H interstitial in low-density amorphous InGaZnO<sub>4</sub> (4.75 g/cm³), simulation cell of 168 atoms, sample ID 4
functional: HSE06 (relaxed in HSE06)
remark: a learned potential made the glass; not checked against measurements; the RPA puts such levels lower in energy
(+1/-1) CTL below the CBM (minimum-energy site for each charge, hydridic H only at -1): -0.39 eV
energy of the conduction band minimum relative to the (+1/-1) transition level, between each charge state's most favourable site: -0.18 eV

an interstitial O2 molecule in amorphous Ga-Zn oxide (Ga:Zn = 1:1), at a site beside a void where it rests at charge 0 as a triplet O2 molecule, with O bonded to no metal, and O bonded to Zn at 2.39 Å
functional: HISS
remark: a learned potential made the glass; not checked against measurements, and a related check on crystals missed; one site in one model
(0/−2) defect level below the bottom of the conduction band: 1.28 eV
(0/−1) defect level below the bottom of the conduction band: 1.64 eV
(−1/−2) defect level below the bottom of the conduction band: 0.93 eV

N on O's site in amorphous In-Ga-Zn oxide (In:Ga:Zn = 2:1:1), at an O site originally bonded to Zn at 1.94 Å, In at 2.12 Å, In at 2.14 Å, In at 2.19 Å
functional: HSE06 (relaxed in HSE06)
remark: a learned potential made the glass; not checked against measurements, and a related check on crystals missed; one site in one model
(0/−1) defect level below the bottom of the conduction band: 1.22 eV
(0/−1) defect level above the top of the valence band: 1.21 eV

a-In-Ga-Zn-O (In:Ga:Zn = 3:2:1) containing an H_i defect, simulation cell of 174 atoms, sample ID 3
functional: r2SCAN
remark: a learned potential made the glass; not checked against measurements; the RPA puts such levels lower in energy
(+1/-1) CTL below the CBM (minimum-energy site for each charge, hydridic H only at -1): -1.27 eV
energy of the conduction band minimum relative to the (+1/-1) transition level, between each charge state's most favourable site: -1.02 eV